DFT results

compound; symmetry; case; functional; remark; result
Fr2TlInCl6; Fm-3m; -; DFT (r2SCAN); -; V/N 34.5 Å3/atom
ordered CaZn0.75Hg0.25As; P1; -; DFT (r2SCAN); -; V/N 23.5 Å3/atom
Zn2SiO4; I-42m; -; AFQMC; -; cohesive energy Ec 4.942 eV atom⁻¹
NiV2; Fmmm; biaxially strained by +1% in the (010) plane; hybrid DFT (HSE06); -; theoretical Eg 0.00 eV
K2NaNbSe4; I-42m; -; SevenNet-0 (machine-learned potential); -; "arithmetic mean of the Voigt and Reuss shear moduli 2.78 GPa; Hill-averaged Young's modulus 7.78 GPa; elastic modulus C11 25.75 GPa; elastic modulus C12 5.06 GPa; elastic modulus C13 5.81 GPa; elastic modulus C33 29.17 GPa"
CrRb2F4; I4/mmm; -; DFT (r2SCAN); -; lowest zone-center optical phonon frequency (negative if imaginary) 73.11 cm-1
RuNO2F6; Cmmm; at 6 gigapascals; DFT-LDA; doubtful: differences from other cells or methods may come from unequal k-meshes, smearings or other settings; maximum site-projected spin moment 1.896 Bohr magnetons
tetragonal YC2; I4/mmm; -1% biaxial strain in the (001) plane; hybrid DFT (HSE06); -; lowest zone-center optical phonon frequency (negative if imaginary) 349.3 cm-1
NiPtCoMn; Pmmm; biaxially strained by +0.75% in the (001) plane; hybrid DFT (HSE06); -; lowest zone-center optical phonon frequency (negative if imaginary) 143.9 cm-1
Sc6Os3RuAu2; I4mm; -; DFT (r2SCAN); -; "crystallographic density Dx 10.70 g/cm³; mean NN distance 2.776 angstrom; a-axis lattice constant 4.627 angstrom; c 19.37 angstrom; mean separation ⟨d⟩ between ruthenium and its 8 closest neighbors 2.777 angstrom; mean separation ⟨d⟩ between osmium and its 8 closest neighbors 2.776 angstrom"
CuIr2Sc4; R-3m; -; r2SCAN+SOC; -; density of states N(E) averaged over approximately EF ± 0.2 eV 0.603 states/eV per atom
CuAuSrGe2; I-4m2; biaxially strained by +1.5% in the (001) plane; hybrid DFT (HSE06); -; "density of states N(E) averaged over approximately EF ± 0.2 eV 0.278 states/eV per atom; strain-induced change in total energy 3.356 meV atom⁻¹; ⟨σ∥⟩ (tension positive) 1.756 GPa"